Calculated properties

Formula	Symmetry	Theory	Remark	Magnetic moment [μB/atom]
LiGaGeSe₄	I4̄	r2SCAN+rVV10	-	0.0
Ba6Pb2O	P4/mnc	r2SCAN+rVV10	-	0.0
LaCuO₂	Pnnm	DFT (PBE)	-	0.0
Th₂Te₅	P4₂/nmc	r2SCAN+rVV10	-	0.0
Co4ZnAl3	Im-3m	r2SCAN meta-GGA	-	0.0
KNi₂Te₃	R3̄m	DFT (PBE)	-	0.0
LiSrP	Pnma	r2SCAN+rVV10	-	0.0
(C₄H₁₄N₂)(ClO₄)₂	C2/m	r2SCAN+D4	-	0.0
PtI4	Fdd2	r2SCAN+rVV10	the magnetic order is undecided	0.1
gamma-TiFeH₂	Cmmm	r2SCAN meta-GGA	-	0.0
chalcopyrite InGaP₂	-	r2SCAN meta-GGA	-	0.0
Mg2(OH)3Cl	R-3m	DFT (PBE)	-	0.0